Calculated properties

Q: What does r2SCAN+rVV10 give for Ag5Cl7 (P-1)?
A: The G is 11 GPa and the elastic modulus is 29 GPa.

Q: What does r²SCAN give for BaPdSi (P2_13)?
A: The G is 27 GPa and the elastic modulus is 71 GPa.

Q: What does r²SCAN give for Sm2Pd3Si5 (Ibam)?
A: The G is 66 GPa and the elastic modulus is 170 GPa.

Task: estimate the r²SCAN result for double perovskite Ca2InSbO6.
Answer: G 80 GPa and elastic modulus 204 GPa

Task: estimate the r2SCAN+rVV10 result for LiAlSe2 (I-42d).
Answer: G 20 GPa and elastic modulus 51 GPa

Q: What does r2SCAN+rVV10 give for BaSCl (Immm)?
A: The G is 7 GPa and the elastic modulus is 19 GPa.

Task: estimate the r²SCAN result for Mn8Rh (I4/mmm).
Answer: G 67 GPa and elastic modulus 160 GPa

Task: estimate the r2SCAN+U result for ilmenite-type CuVO3 (R-3).
Answer: G 31 GPa and elastic modulus 86 GPa

Task: estimate the r²SCAN result for MgZnTeS (P3m1).
Answer: G 21 GPa and elastic modulus 56 GPa

Task: estimate the r²SCAN result for Ba8ZrNb19O36 (P4/mmm).
Answer: G 115 GPa and elastic modulus 288 GPa

Task: estimate the r²SCAN result for Hf2Sb3Te (Cm).
Answer: G 49 GPa and elastic modulus 122 GPa

Q: What does r²SCAN give for Ca4Al6O13 (I-43m)?
A: The G is 35 GPa and the elastic modulus is 95 GPa.

Q: What does r²SCAN give for La4N3H (R-3m)?
A: The G is 41 GPa and the elastic modulus is 107 GPa.

Q: What does r²SCAN give for Bi2(SeO3)3 (P21/c)?
A: The G is 21 GPa and the elastic modulus is 51 GPa.

Task: estimate the r²SCAN result for Al2Si2O7 (C2/m).
Answer: G 76 GPa and elastic modulus 201 GPa

Q: What does r2SCAN+rVV10 give for Ba2Cu6P5 (I4/mmm)?
A: The G is 41 GPa and the elastic modulus is 106 GPa.